| Formula | Case | Method | Remark | Quadrupole coupling C_Q of ¹⁷O [MHz] |
|---|---|---|---|---|
| a-InGaZnO4 (cooling rate 270 K/ps) | O atom (bonded to 2 In and 2 Ga at 1.89 to 2.45 Å), defect-free, quenched sample 4 | HSE06 on r²SCAN geometries | such values missed their lab check; a learned potential made the glass | 5.37 |